Calculated properties

tetragonal K2NaVO8 (I-42m); HSE06 hybrid DFT; calculated energy band gap: 3.02 eV
CdZn2Se3 (Imm2), at 1 GPa; mBJ; calculated energy band gap: 2.40 eV